Sc7V9O24 (P1), (11-3) surface
functional: r²SCAN+U
adsorption energy of atomic hydrogen on a surface anion: -0.24 eV

Cu1 Nb2 O6 (Pbcn), (1 0 0) surface plane
functional: r2SCAN meta-GGA
adsorption energy of atomic hydrogen on a surface anion: -1.11 eV

Ho2 O11 Te4 (C2/c), (0 0 1) surface plane
functional: r2SCAN meta-GGA
adsorption energy of atomic hydrogen on a surface anion: -0.22 eV

Ca5 O13 V3 (P6_3/m), (10-11) surface plane, on: anion
functional: r²SCAN+U
adsorption energy of atomic hydrogen on a surface anion: -2.84 eV